First-principles data

reaction Co(iPr-amd)2(g) + 2/3 Si3H8(g) → CoSi2(s) + 4 CH3CCH(g) + 2 CH3CN(g) + 26/3 H2(g) + N2(g), iPr-amd: N,N'-diisopropylacetamidinate by rev-vdW-DF2 (remark: this method missed its lab check, putting depositions too far uphill) → electronic reaction energy 10.67 eV, reaction free energy with each gas at 1 bar (200 °C) -0.90 eV, reaction free energy with each gas at 1 bar (300 °C) -2.89 eV, reaction free energy with each gas at 1 bar (400 °C) -4.89 eV
surface reaction Si3H8* → SiH3SiHSiH3* + H* on NiSi (111), Ni/Si-terminated, carrying 1.9 Cp per nm² beforehand, 1.54 nm² cell by rev-vdW-DF2 (remark: the saddle has no imaginary mode on a rigid slab; getting through the layer probably has a higher barrier) → Si-H distance in the transition state (breaking bond) 1.84 Å, net Bader charge on the adsorbate in the transition state -0.41 e, zero-point correction to the forward barrier -0.09 eV
RhSi (space group Pnma, #62), vacancy-assisted Au migration, on Rh's site, paired with a vacancy of Rh, axes b < a < c, rich limits set by the pure elements or spontaneous vacancies, ignoring other compounds by r²SCAN (remark: this method missed its lab check; an upper bound; diffusion in real samples may be far faster) → activation energy of diffusion with equilibrium vacancies (Rh-rich) 5.77 eV, activation energy of diffusion with equilibrium vacancies (Si-rich) 4.08 eV
Al (space group Fm-3m), randomly placed Mg atoms on Al sites, 12.0 per 100 lattice sites, atoms at rest, averaged over directions by r2SCAN + Kubo-Greenwood on PBEsol geometries → residual resistivity 4.2 μΩ cm, residual resistivity per defect concentration 0.35 μΩ cm per % of sites
C interstitial defect in the vicinity of the nitrided SiO2/4H-SiC{0001} polar-face interface, 0.6 Å into the amorphous SiO2 from interface 2, the C face, (000-1), of 4H-SiC against nitrided SiO2, bonded to 1 C + 1 O at charge +2, bonded to 1 C + 1 O + 1 Si at charge -2 by HSE (remark: one site in one model; the defect moves or rebonds away from this site) → net spin moment (charge state -2) 0.00 μB, length of the C atom's shortest bond, to C (charge state -2) 1.494 Å, intrinsic atomic orbital (IAO) charge of the C atom (charge state -2) -0.54 e
surface reaction Ir(CH2CHCH2)(CO)_ads → Ir(CH2CHCH2)_ads + CO_ads over Ir(100) by harmonic transition-state theory on rev-vdW-DF2 (remark: this method missed its lab check on barriers) → log10 of the forward rate constant in s⁻¹ (200 °C) 9.6, log10 of the forward rate constant in s⁻¹ (300 °C) 10.3, log10 of the forward rate constant in s⁻¹ (400 °C) 10.8, log10 of the backward rate constant in s⁻¹ (300 °C, per site at unit coverages) 9.5
2H-MoSe2 (P63/mmc) with a substitutional S_Se density of 6.7×10²⁰ cm⁻³ (2.08% of the Se sublattice), bulk layered crystal, periodic array of neutral dopants, at the undoped r2SCAN+rVV10 lattice, no spin-orbit coupling by r2SCAN on r2SCAN+rVV10 geometries (remark: not checked against measurements) → band velocity relative to the undoped band's (corrected for the array's band folding, conduction band, at the level that one electron per dopant would reach) 0.99, spectral weight kept by the unfolded band (conduction band, at the level that one electron per dopant would reach) 99 %, share of the band on S (conduction band, at the level that one electron per dopant would reach) 0.5 %, share of the band on the replaced atom before doping (conduction band, at the level that one electron per dopant would reach) 0.5 %
non-crystalline In-Zn oxide of metal composition In:Zn = 1:1, Zn atom (bonded to 4 O; 2.95 Å from the defect) at an O vacancy with one H 3.6 Å away (charge -1; as H on metal; the missing O was bonded to 1 In and 3 Zn; the metals nearest to the vacant site are In at 2.0 Å, Zn at 2.1 Å, In at 2.4 Å, In at 2.6 Å and Zn at 3.1 Å) by HSE06 on r2SCAN geometries (remark: such values missed their lab check; a learned potential made the glass; it may ionize in a larger cell; metals trap two of the electrons, and in HSE06 such forms are almost never as stable as charge +1) → quadrupole coupling C_Q of ⁶⁷Zn -26.8 MHz